Calculated properties

Crystal  System  Method  Remark  Result
reaction of SiH₃N(CH₃)₂ with HCOOH to form SiH₃OCHO and HN(CH₃)₂ in the gas phase  -  ωB97X-D3(BJ)  -  H-N distance (new bond in the second product) 1.01 Å; H-N Mayer bond order (new bond in the second product) 0.98
chromium–germanium neutral-atom pair in isolation  head-on impact, CM-frame energies, lowest electronic state obtained  scalar-relativistic PBE0  not checked against measurements  distance of closest approach (at 1000 eV) 0.535 Å; distance of closest approach (at 3000 eV) 0.3777 Å
the reaction SiCl2F* → SiClF* + Cl* on Ni/Si-terminated NiSi(010) (axes b < a < c)  -  optB88-vdW//rev-vdW-DF2  the same calculation in rev-vdW-DF2 missed its lab check  activation barrier from the adsorbed reactant 0.12 eV
slab model of the orthorhombic Pca21 HfO₂ (001) surface (free-standing, 6 cation layers)  polarization along c, 1 NH₂⁻ adsorbed on the positive surface and 1 H⁺ on the negative surface per 26 Å² cell  r2SCAN on r2SCAN+rVV10 geometries  not checked against measurements  surface energy (mean of both faces, relative to the crystal and free NH3 at 0 K) 1.53 J/m2; energy relative to the bulk monoclinic (P21/c) phase and free NH3 at 0 K 478.2 meV per cation; energy of the crystal that it was cut from relative to the bulk monoclinic (P21/c) phase 61.7 meV per cation
rearranged form of fluorinated monoclinic ZrO2(-111), with F  surface area of 1.33 nm² per cell  r2SCAN+rVV10  -  highest occupied level of the slab's upper half (relative to vacuum) -9.17 eV; lowest unoccupied level of the slab's upper half (relative to vacuum) -4.47 eV
B solute at the Σ19(116)[11̄0] symmetric tilt GB in bcc Mo  solute coverage 1.63 atoms/nm²  DFT-r2SCAN  this method missed its lab check  segregation energy from its most stable site in bulk Mo (negative if bound) (most stable site) -3.41 eV
gaseous NiOI⁻  anion of: iodooxonickel  ωB97M-V//ωB97X-D3(BJ)  -  ground-state spin multiplicity 3
wz-CoO(0001) with 5.7 bridging OH nm⁻², as a model of the native oxide on cobalt  reaction MoCl5 → MoCl4* + Cl*, supercell area 1.40 nm², p_gas = 10 Pa  transition-state theory on rev-vdW-DF2//r2SCAN+rVV10  this method missed its lab check on sticking probabilities; a higher saddle may lie on the way; a lower path may exist; includes a rearrangement of the surface; its electronic state is in doubt; other bonds change too; the product can fall back, so it assumes a further step that takes 1 s; this method nearly closes the oxide's gap  log10 of the net rate per site in s⁻¹, ignoring competing reactions (150 °C) -1.4; log10 of the net rate per site in s⁻¹, ignoring competing reactions (250 °C) -1.1; log10 of the net rate per site in s⁻¹, ignoring competing reactions (350 °C) -0.9; log10 of the net rate per site in s⁻¹, ignoring competing reactions (450 °C) -0.8
substitutional nitrogen impurity (N_O) in amorphous In-Ga-Zn-O of composition In:Ga:Zn = 2:1:3  oxygen position formerly bound to one zinc atom at 2.16 Å and three indium atoms at 2.05, 2.28 and 2.29 Å  HISS  a learned potential made the glass; not checked against measurements, and a related check on crystals missed; one site in one model  transition level below conduction band (+1/-1) 0.90 eV; transition level above valence band (+1/-1) 2.10 eV
amorphous indium gallium zinc oxide with an atomic ratio of In:Ga:Zn = 2:1:1  O atom (bonded to 1 In and 2 Zn at 1.87 to 2.05 Å), defect-free quenched configuration #6  HSE06 on r2SCAN geometries  such values missed their lab check; a learned potential made the glass  quadrupole coupling C_Q of ¹⁷O 5.11 MHz
amorphous In-Zn oxide (In:Zn = 1:3)  O atom (bonded to 2 In and 2 Zn; 2.75 Å from the defect) at an O vacancy holding one H (charge -1; as H on metal; the missing O was bonded to 4 Zn; nearest metals Zn at 1.3 Å, Zn at 1.7 Å, Zn at 1.7 Å, Zn at 2.8 Å and In at 3.3 Å)  DFT-r2SCAN  such values missed their lab check; a learned potential made the glass; it may ionize in a larger cell; metals trap two of the electrons, and in HSE06 such forms are almost never as stable as charge +1; includes a lasting rearrangement of the glass  quadrupole coupling C_Q of ¹⁷O -1.87 MHz; field-gradient asymmetry η 0.57
the gas-phase silylation SiH(N(CH3)2)3 + SiH4 → CH3N(CH3)SiH(SiH3)N(CH3)CH3 + HN(CH3)2  -  r2SCAN-D4//ωB97X-D3(BJ)  not checked against measurements  reaction enthalpy at 298 K 78.1 kJ/mol